Computed values

compound, space group, method, result
PuPa2Sr3As6, "C2/m, #12", r²SCAN+rVV10, Fermi-level DOS projected onto As 4p orbitals (per eV per As atom) 0.024
YCo2Ga2, P4/nmm, r2SCAN meta-GGA, Fermi-level DOS projected onto Y 4d orbitals (per eV per Y atom) 0.57; Fermi-level DOS projected onto Co 3d orbitals (per eV per Co atom) 0.97; Fermi-level DOS projected onto Ga 4s orbitals (per eV per Ga atom) 0.043; Fermi-level DOS projected onto Ga 4p orbitals (per eV per Ga atom) 0.33
Al2Ag3Sr, "Pnma, #62", r2SCAN meta-GGA, Fermi-level DOS projected onto Sr 4d orbitals (per eV per Sr atom) 0.67; Fermi-level DOS projected onto Ag 4d orbitals (per eV per Ag atom) 0.056; Fermi-level DOS projected onto Al 3p orbitals (per eV per Al atom) 0.50
Au8CuPt2, "C2/m, #12", r2SCAN meta-GGA, Fermi-level DOS projected onto Pt 5d orbitals (per eV per Pt atom) 0.50; Fermi-level DOS projected onto Cu 3d orbitals (per eV per Cu atom) 0.090; Fermi-level DOS projected onto Au 5d orbitals (per eV per Au atom) 0.096
Y5SeS4, "C2/m, #12", r2SCAN meta-GGA, Fermi-level DOS projected onto Y 4d orbitals (per eV per Y atom) 0.75; Fermi-level DOS projected onto Se 4p orbitals (per eV per Se atom) 0.081; Fermi-level DOS projected onto S 3p orbitals (per eV per S atom) 0.075
RhLuSr2O6, "P21/c, #14", r2SCAN meta-GGA, Fermi-level DOS projected onto Sr 4d orbitals (per eV per Sr atom) 0.050; Fermi-level DOS projected onto Lu 5d orbitals (per eV per Lu atom) 0.069; Fermi-level DOS projected onto Lu 4f orbitals (per eV per Lu atom) 0.056; Fermi-level DOS projected onto Rh 4d orbitals (per eV per Rh atom) 1.80; Fermi-level DOS projected onto O 2p orbitals (per eV per O atom) 0.24
CaPtZn, P63/mmc, r2SCAN meta-GGA, Fermi-level DOS projected onto Ca 3d orbitals (per eV per Ca atom) 0.26; Fermi-level DOS projected onto Pt 5d orbitals (per eV per Pt atom) 0.15; Fermi-level DOS projected onto Zn 3d orbitals (per eV per Zn atom) 0.008
CoCaGe3, "I4mm, #107", r2SCAN meta-GGA, Fermi-level DOS projected onto Ca 3d orbitals (per eV per Ca atom) 0.17; Fermi-level DOS projected onto Co 3d orbitals (per eV per Co atom) 0.71; Fermi-level DOS projected onto Ge 4s orbitals (per eV per Ge atom) 0.048; Fermi-level DOS projected onto Ge 4p orbitals (per eV per Ge atom) 0.23
Ga2Pd3La, "P6/mmm, #191", r2SCAN meta-GGA, Fermi-level DOS projected onto La 5d orbitals (per eV per La atom) 0.91; Fermi-level DOS projected onto La 4f orbitals (per eV per La atom) 0.072; Fermi-level DOS projected onto Pd 4d orbitals (per eV per Pd atom) 0.22; Fermi-level DOS projected onto Ga 4s orbitals (per eV per Ga atom) 0.044; Fermi-level DOS projected onto Ga 4p orbitals (per eV per Ga atom) 0.31
La2MgPd4Ge3, P-4m2, r2SCAN meta-GGA, Fermi-level DOS projected onto La 5d orbitals (per eV per La atom) 0.65; Fermi-level DOS projected onto La 4f orbitals (per eV per La atom) 0.075; Fermi-level DOS projected onto Pd 4d orbitals (per eV per Pd atom) 0.25; Fermi-level DOS projected onto Ge 4s orbitals (per eV per Ge atom) 0.025; Fermi-level DOS projected onto Ge 4p orbitals (per eV per Ge atom) 0.49
ScCeGe, "I4/mmm, #139", r2SCAN meta-GGA, Fermi-level DOS projected onto Ce 5d orbitals (per eV per Ce atom) 0.50; Fermi-level DOS projected onto Ce 4f orbitals (per eV per Ce atom) 0.44; Fermi-level DOS projected onto Sc 3d orbitals (per eV per Sc atom) 1.20; Fermi-level DOS projected onto Ge 4s orbitals (per eV per Ge atom) 0.008; Fermi-level DOS projected onto Ge 4p orbitals (per eV per Ge atom) 0.11
AuLa4Se2S, "P2/m, #10", r²SCAN+rVV10, Fermi-level DOS projected onto La 5d orbitals (per eV per La atom) 1.10; Fermi-level DOS projected onto La 4f orbitals (per eV per La atom) 0.15; Fermi-level DOS projected onto Au 5d orbitals (per eV per Au atom) 0.067; Fermi-level DOS projected onto Se 4p orbitals (per eV per Se atom) 0.13; Fermi-level DOS projected onto S 3p orbitals (per eV per S atom) 0.054